formula  case  theory  remark  out-of-plane electric field E<sub>z</sub> inside the film (negative if antiparallel to P) [MV/cm]
a shorted capacitor of wurtzite Al0.67Sc0.33N (0001) between Ti-ended TiN(111) electrodes  8 cation planes thick, ordered alloy with zigzag chains of the rarer cation, rock-salt TiN strained to fit the film, abrupt single-domain model, with 1 N removed and 1 O added for each outermost cation at its top interface, polarized away from the top interface  PBEsol on r2SCAN+rVV10 geometries  not checked against measurements; the electrode is strained by up to 5.6%  3.7
polar Pca2_1 Hf<sub>0.5</sub>Zr<sub>0.5</sub>O<sub>2</sub>(001) slab between the Ti faces of two TiN(111) electrodes shorted together  8 cation planes thick, ordered alloy, rock-salt TiN strained to fit the film, abrupt single-domain model, polarization counted from cubic fluorite, with La in place of all the outermost cations and 1/2 O removed for each outermost cation at its top interface, polarized away from the top interface  LDA on r2SCAN+rVV10 geometries  not checked against measurements; the film became distorted at an interface  -7.4
a shorted capacitor of tetragonal (P4mm) KNbO3 (001) between Au(001) electrodes  16 cation planes thick, ending in NbO2 below and KO above, fcc Au strained to fit the film, abrupt single-domain model, polarized toward the top interface  r2SCAN+rVV10  not checked against measurements; sensitive to the k-mesh; a band edge is near the Fermi level in r2SCAN+rVV10, so carriers may spill into the film  3.8
ferroelectric o-phase (Pca21) Hf<sub>0.5</sub>Zr<sub>0.5</sub>O<sub>2</sub> (111) layer between two grounded Ru (0001) contacts  6 cation planes thick, ordered alloy, hcp Ru strained to fit the film, abrupt single-domain model, polarization counted from cubic fluorite, with Ge in place of all the outermost cations at its top interface, polarized toward the top interface  RPBE on r2SCAN+rVV10 geometries  not checked against measurements; the film became distorted at an interface  3.0
ferroelectric o-phase (Pca21) ZrO<sub>2</sub> (001) layer between two grounded Mo (110) contacts  8 cation planes thick, bcc Mo strained to fit the film, abrupt single-domain model, polarization counted from cubic fluorite, with 1 O added for each outermost cation at its top interface, polarized toward the top interface  RPBE on r2SCAN+rVV10 geometries  not checked against measurements  0.2
a shorted capacitor of wurtzite Al0.67Sc0.33N (0001) on Pt(111) and under Au(111)  8 cation planes thick, ordered alloy with zigzag chains of the rarer cation, fcc Pt and fcc Au strained to fit the film, abrupt single-domain model, polarized toward the top interface  PBEsol on r2SCAN+rVV10 geometries  not checked against measurements  -1.5
MFM capacitor at 0 V (ferroelectric: tetragonal P4mm KNbO<sub>3</sub> (001), both electrodes: Pt (001))  abrupt interfaces, fcc Pt strained to match a single-domain film of 16 cation planes, NbO<sub>2</sub>-terminated below and KO-terminated above, P<sub>up</sub> state formed spontaneously from P<sub>down</sub>  LDA on r2SCAN+rVV10 geometries  not checked against measurements; a band edge is near the Fermi level in r2SCAN+rVV10, so carriers may spill into the film  0.0
a shorted capacitor of tetragonal (P4mm) PbTiO3 (001) on SrO-ended SrRuO3(001) and under Au(001)  17 cation planes thick, ending in TiO2, cubic perovskite SrRuO3 and fcc Au strained to fit the film, abrupt single-domain model, polarized away from the top interface, reached by spontaneous reversal from the opposite polarity  RPBE on r2SCAN+rVV10 geometries  not checked against measurements; the top electrode is strained by up to 5.7%; sensitive to the k-mesh; carriers spilled into the film in r2SCAN+rVV10, so barriers and fields reflect a pinned band edge, not the interface  -3.4